Simulation summary

Q: What does DFT-PBEsol give for InAlTe2 (I4/mcm) (started as C2/c)?
A: The crystal density is 5.703 g/cm3, the average nearest-neighbor distance is 2.822 Å, the lattice parameter a is 8.321 Å, the unit-cell parameter c is 6.678 Å and the minimum nearest-neighbour distance for In is 3.339 Å.

Q: What does DFT-PBEsol give for SnCo (P2_1/c, monoclinic)?
A: The crystal density is 9.730 g/cm3, the average nearest-neighbor distance is 2.572 Å, the lattice parameter a is 4.912 Å, the b is 4.909 Å, the unit-cell parameter c is 5.886 Å and the lattice parameter β (conventional cell) is 121.3 °.

Q: What does DFT (r2SCAN) give for PtCr7 (I4/mmm, tetragonal) (remark: doubtful)?
A: The crystal density is 8.466 g/cm3, the average nearest-neighbor distance is 2.584 Å, the lattice parameter a is 4.233 Å, the unit-cell parameter c is 12.24 Å and the average distance from the Cr site to the atoms in its nearest-neighbour shell is 2.749 Å.

Task: estimate the DFT (r2SCAN) result for Ti3Nb2VGeSi2 (Amm2).
Answer: crystal density 6.002 g/cm3, average nearest-neighbor distance 2.566 Å, lattice parameter a 3.495 Å, b 11.81 Å, unit-cell parameter c 6.826 Å and mean distance d_avg of the 11 nearest atoms from the V site 2.842 Å

Q: What does hybrid DFT (HSE06) give for HfAc2N2O2 (I4/mmm, tetragonal)?
A: The crystal density is 10.06 g/cm3, the average nearest-neighbor distance is 2.232 Å, the lattice parameter a is 4.239 Å, the unit-cell parameter c is 12.72 Å and the average distance from the O site to the atoms in its nearest-neighbour shell is 2.178 Å.

Q: What does DFT (r2SCAN) give for CuNi7Sn8 (P-3m1)?
A: The crystal density is 8.607 g/cm3, the average nearest-neighbor distance is 2.555 Å, the lattice parameter a is 7.936 Å, the unit-cell parameter c is 5.038 Å and the mean distance d_avg of the 8 nearest atoms from the Cu site is 2.626 Å.

Q: What does DFT (r2SCAN) give for Al2PtNi (P4/mmm, tetragonal)?
A: The crystal density is 9.692 g/cm3, the average nearest-neighbor distance is 2.585 Å, the lattice parameter a is 4.057 Å, the unit-cell parameter c is 3.203 Å and the mean distance d_avg of the 12 nearest atoms from the Ni site is 2.679 Å.

Q: What does DFT (r2SCAN) give for V2U (Fd-3m, cubic) (ε_[001] = +4.5%, uniaxial)?
A: The crystal density is 11.58 g/cm3, the average nearest-neighbor distance is 2.685 Å, the shortest U nearest-neighbour distance is 2.988 Å, the longest U bond length in the first coordination shell is 3.166 Å and the mean transverse normal strain is -1.350 %.

Task: estimate the DFT-PBEsol result for PdPtFe4 (F-43m, cubic) (ε_[001] = -1%, uniaxial).
Answer: crystal density 11.88 g/cm3, average nearest-neighbor distance 2.473 Å, shortest Pt nearest-neighbour distance 2.737 Å, longest Pt bond length in the first coordination shell 2.878 Å and mean transverse normal strain 0.338 %

Q: What does DFT-PBEsol give for In3DyMg2 (Cmmm, orthorhombic)?
A: The crystal density is 6.636 g/cm3, the average nearest-neighbor distance is 3.131 Å, the lattice parameter a is 4.547 Å, the b is 13.83 Å, the unit-cell parameter c is 4.421 Å and the mean distance d_avg of the 12 nearest atoms from the Dy site is 3.229 Å.

Task: estimate the DFT (r2SCAN) result for RuHf2Ge (P2_1/m, monoclinic).
Answer: crystal density 11.98 g/cm3, average nearest-neighbor distance 2.702 Å, lattice parameter a 5.411 Å, b 4.155 Å, unit-cell parameter c 7.008 Å and lattice parameter β (conventional cell) 111.0 °

Q: What does DFT-PBEsol give for HgNiC6N6 (Fm-3m, cubic)?
A: The crystal density is 2.223 g/cm3, the average nearest-neighbor distance is 1.299 Å, the lattice parameter a is 10.75 Å and the mean distance d_avg of the 6 nearest atoms from the Hg site is 2.353 Å.